DFT results

CrWO3 (P2_1/c) by r²SCAN+U => valence-band separation Ev1 − Ev2 within the VBM spin channel 0.00 eV
Fe2Co2NiIrAl2 (P-4m2) by r²SCAN => avg. Bader vol. (Fe) 10.6 Å^3, avg. Bader vol. (Co) 13.7 Å^3, avg. Bader vol. (Ni) 15.5 Å^3, avg. Bader vol. (Ir) 22.8 Å^3, avg. Bader vol. (Al) 5.4 Å^3
MnRh5In4 (P4/mmm) by r²SCAN => volume 16 Å^3/atom
Ga4Bi3As (R3m) by r²SCAN+rVV10 => formation enthalpy -0.1 eV per atom